amorphous form of InGaZnO<sub>4</sub>, O atom (neighbours Ga at 1.89 Å (which has 4 O), Zn at 2.06 Å (4 O), Zn at 2.08 Å (3 O), In at 2.17 Å (5 O); 2.83 Å from the defect) at interstitial H (charge -1; as H on metal; nearest metals Zn at 1.6 Å, Zn at 1.7 Å, Zn at 3.0 Å, Ga at 3.1 Å and Zn at 3.2 Å) by HSE06 ΔSCF on r²SCAN geometries (remark: not checked against measurements; a learned potential made the glass; usually not the lowest form at this charge; without the cell's charged background, about 0.2 eV higher per unit of positive charge) => O 1s BE shift vs. mean O BE of the defect-free film 0.30 eV